According to r²SCAN+U+rVV10 fit to orders, mean field, VF4 (space group Cmce) has a mean-field Néel temperature T_N from energy mapping of 46 K.
At the r²SCAN+U fit to orders, mean field level, KBiFe2O5 (space group P4/mmm, tetragonal) (transition: Néel) shows a mean-field Néel temperature T_N from energy mapping of 1073 K.
According to r²SCAN+rVV10 fit to orders, mean field, vanadium phosphorus triselenide (space group R-3, rhombohedral) (transition: Néel) has a mean-field Néel temperature T_N from energy mapping of 753 K.
According to r²SCAN+U fit to orders, mean field, sodium ferrite (space group C2, monoclinic) (transition: Néel) has a mean-field Néel temperature T_N from energy mapping of 1204 K.
At the r²SCAN+U+rVV10 fit to orders level, CrVCl4 (space group C2/c, monoclinic) (transition: Néel) shows a mean-field Néel temperature T_N from energy mapping of 122 K, a Weiss temperature θ from a fit to spin-configuration energies of -112 K, a magnon bandwidth W from a fit to the energies of magnetic configurations of 25 meV and a magnon velocity from energy mapping of 6.0 km/s.
At the r²SCAN+rVV10 fit to orders, mean field level, LiMn4AsTe3 (space group P222_1, orthorhombic) (transition: Néel) shows a mean-field Néel temperature T_N from energy mapping of 1251 K.
According to r²SCAN+U fit to orders, Mn4SiO6 (space group I-4) (transition: Néel) has a mean-field Néel temperature T_N from energy mapping of 311 K, a Weiss temperature θ from a fit to spin-configuration energies of -527 K, a magnon bandwidth W from a fit to the energies of magnetic configurations of 39 meV and a magnon velocity from energy mapping of 11.5 km/s.
According to r²SCAN+U+rVV10 fit to orders, mean field, Cs2CoCl5 (space group P4/mmm, tetragonal) has a mean-field Néel temperature T_N from energy mapping of 205 K.
At the r²SCAN+U fit to orders, mean field level, Ca4MnO5 (space group R-3m, rhombohedral) (transition: Néel) shows a mean-field Néel temperature T_N from energy mapping of 160 K.
According to r²SCAN+U+rVV10 fit to orders, mean field, thallium iron trichloride (space group Cmmm, orthorhombic) has a mean-field Néel temperature T_N from energy mapping of 251 K.
At the r²SCAN fit to orders level, La2Cr2O3Se2 (space group I4/mmm) (transition: Néel) shows a mean-field Néel temperature T_N from energy mapping of 777 K, a Weiss temperature θ from a fit to spin-configuration energies of -826 K, a magnon bandwidth W from a fit to the energies of magnetic configurations of 123 meV and a magnon velocity from energy mapping of 30.3 km/s.
At the r²SCAN+U fit to orders level, Ba5Mo2Tc2O15 (space group P-3m1, trigonal) (transition: Néel) shows a mean-field Néel temperature T_N from energy mapping of 867 K, a Weiss temperature θ from a fit to spin-configuration energies of -1194 K, a magnon bandwidth W from a fit to the energies of magnetic configurations of 135 meV and a magnon velocity from energy mapping of 45.5 km/s.
According to r²SCAN fit to orders, mean field, SrMnAsF (space group P4/nmm) (transition: Néel) has a mean-field Néel temperature T_N from energy mapping of 1457 K.
At the r²SCAN+U+rVV10 fit to orders, mean field level, iron trichloride (space group R-3c, rhombohedral) (transition: Néel) shows a mean-field Néel temperature T_N from energy mapping of 477 K.
At the r²SCAN fit to orders level, Fe2O(PO4) (space group I4_1md, tetragonal) (transition: Néel) shows a mean-field Néel temperature T_N from energy mapping of 970 K, a Weiss temperature θ from a fit to spin-configuration energies of 365 K, a magnon bandwidth W from a fit to the energies of magnetic configurations of 237 meV and a magnon velocity from energy mapping of 16.5 km/s.
At the r²SCAN fit to orders, mean field level, VO (space group Cmcm) (transition: Néel) shows a mean-field Néel temperature T_N from energy mapping of 2018 K.